{"compound": "intermetallic CaPdGa4", "space_group": "Cmcm", "method": "r²SCAN", "mean net atomic charge of Ca from Bader analysis [e]": 1.36, "mean net atomic charge of Pd from Bader analysis [e]": -1.06, "mean net atomic charge of Ga from Bader analysis [e]": -0.07}
{"compound": "K2Zn2BiAs (potassium zinc bismuth arsenide)", "space_group": "P-6m2", "method": "r2SCAN+rVV10", "mean net atomic charge of K from Bader analysis [e]": 0.77, "mean net atomic charge of Zn from Bader analysis [e]": 0.23, "mean net atomic charge of Bi from Bader analysis [e]": -0.86, "mean net atomic charge of As from Bader analysis [e]": -1.14}